tin silicide SnSi3 [P3m1] / r2SCAN meta-GGA / ΔEf 0.16 eV/atom
CuPt-ordered InGaP2 [R3m], (11-20) surface, 4.0 Å film / DFT (PBEsol) / conduction band minimum below the vacuum level 3.74 eV
scandium copper telluride ScCuTe2 [P3m1], (11-20) facet, t_film = 8.5 Å / HSE03 / E_vac − E_VBM 5.37 eV
Sn2S3Se [Imm2], Te at the Se position, 1-in-4 replacement / r2SCAN meta-GGA (remark: doubtful: it includes the strain energy of another functional's geometry) / energy of substitution 0.67 eV